According to r2SCAN, Cd1 F12 Ge2 K2 [P-4] has a computed least direct gap of 6.18 eV.

According to HSE06, Br6 Cu2 Te1 [R-3] has a computed least direct gap of 2.39 eV.

According to r2SCAN, Ca1 F6 Na1 Sb1 [P3] has a computed least direct gap of 5.41 eV.

According to HSE06, Ge2 Mg1 Se2 [P-3m1] has a computed least direct gap of 0.60 eV.

According to HSE06, K2SrTa2O7 [I4/mmm] has a computed least direct gap of 4.13 eV, a density of 6.15 g/cm³ and an energy above competing phases of -43 meV/atom.

At the HSE06 level, Ag1 Te2 Tm1 [P-421m] (remark: 4f levels left out) shows a computed least direct gap of 1.43 eV.

According to HSE06, Cl3 Lu1 [C2/m] has a computed least direct gap of 6.27 eV.

At the r2SCAN+D4 level, Br1 La1 S1 [P4/nmm] shows a computed least direct gap of 3.34 eV.

According to r2SCAN, Al2Si3C3N2 [R3m] has a computed least direct gap of 3.87 eV.

According to HSE06, Cl1 O2 [P-1] has a computed least direct gap of 1.17 eV.

At the HSE06 level, K2GeAs2 [Ibam] shows a computed least direct gap of 1.70 eV.

At the r2SCAN level, F12 H1 Ir2 Na5 [P1] shows a computed least direct gap of 2.79 eV.